DFT-PBEsol gives Fe2PtCu8 (space group C2/m) a volume per atom of 11.8 Å³ per atom.
AFQMC predicts that CO2 (space group P42/mnm) (P42/mnm before relaxation) has a cohesion energy of 5.697 eV per atom.
rev-vdW-DF2 gives CH4 (space group I-43m) a strong optical absorption onset E_onset at 10 μm⁻¹ of 8.144 eV, a reflectance at 589 nm of 3.330 %, a n(589 nm) of 1.446, an optical constant k at λ = 589 nm of 0.000, a n(193 nm) of 1.593 and an optical constant k at λ = 193 nm of 0.000.
SevenNet-0 (machine-learned potential) gives BaMg2Ag4 (space group I4/mmm) an enthalpy of formation of -0.23 eV per atom.
DFT-r2SCAN gives Co3Ge (space group Fm-3m) an enthalpy of formation of -0.04 eV per atom.
GW (G0W0 from r2SCAN) gives a sheet of GeBiSbSe4 a calculated minimum direct band gap of 0.935 eV.
DFT-HSE06 gives CrPtF6 (space group P-1) (FM state) a maximum local spin moment of 2.481 μ_B.
DFT-r2SCAN predicts that Cd5Be3S7Te (space group Cm) has an enthalpy of formation of -0.81 eV per atom.